{"formula": "Ba2YbReO6", "sg": "Fm-3m", "xc": "r2SCAN meta-GGA", "magnetic moment [μ_B/atom]": 0.0}
{"formula": "InAlTe2", "sg": "I-42d", "xc": "r²SCAN+rVV10", "E_hull [meV per atom]": 93, "cohesive energy of the solid [eV/atom]": 3.21, "volumetric mass density [g/cm^3]": 5.01, "formation energy E_f calculated with spin–orbit coupling (SOC) [eV/atom]": -0.347}